* NaAuSn in Pnma: r²SCAN E_f -0.39 eV atom⁻¹
* RhTe4 in P21/c: r²SCAN+rVV10 E_f -0.26 eV atom⁻¹
* Co3Fe9O16 in P2/m: r²SCAN+U E_f -1.61 eV atom⁻¹
* GdVWO6 in P2_1: r²SCAN E_f -2.88 eV atom⁻¹
* CdGaCl4 in P-1: rev-vdW-DF2 E_f -1.15 eV atom⁻¹
* V3WAl2C2 in P3m1: r²SCAN E_f -0.46 eV atom⁻¹
* PrMg5Sb4 in P-3m1: r²SCAN+rVV10 E_f -0.65 eV atom⁻¹
* LuMnB4 in Cmmm: r²SCAN E_f -0.69 eV atom⁻¹
* La2Cr2O5N in P1: r²SCAN+rVV10 E_f -2.85 eV atom⁻¹
* Cs2SnF6 in P-62m: HSEsol E_f -2.65 eV atom⁻¹
* Ca3Al2Te2O12 in P1: r²SCAN E_f -2.44 eV atom⁻¹
* LaTaO4 in Cmc21: r²SCAN E_f -3.52 eV atom⁻¹
* CsBi2Br7 in P4_2/m: HSEsol E_f -0.94 eV atom⁻¹
* manganese monotelluride in P2_1/m: r²SCAN+rVV10 E_f -0.53 eV atom⁻¹ [experimental value: MnTe (P63/mmc): formation enthalpy = -108.7 kJ/mol, or -0.5633 eV/atom (298 K)]
* LiNiF4 in C2/m: r²SCAN+U E_f -2.34 eV atom⁻¹
* Ag3P11 in Cm: GGA-PBE E_f -0.06 eV atom⁻¹
* SrCaZnIn7 in P4mm: r²SCAN E_f -0.36 eV atom⁻¹
* wurtzite zinc monoselenide in P6_3mc: r²SCAN E_f -0.85 eV atom⁻¹ [experimental value: ZnSe (F-43m): formation enthalpy = -163 kJ/mol]
* NaBaUTe3 in C2/m: GGA-PBE E_f -1.07 eV atom⁻¹
* DyRuSi in Pnma: GGA-PBE E_f -0.81 eV atom⁻¹
* LaPdIn4 in Cmcm: r²SCAN E_f -0.64 eV atom⁻¹
* SrCrO4 in I41/amd: GGA-PBE E_f -2.43 eV atom⁻¹ [experimental value: SrCrO4 (monoclinic, P21/c): formation enthalpy = -1435 kJ/mol, or -2.479 eV/atom]
* GaMoO3 in R32: r²SCAN+U+rVV10 E_f -2.05 eV atom⁻¹
* Ti3Ni2Al11 in I4/mmm: r²SCAN E_f -0.50 eV atom⁻¹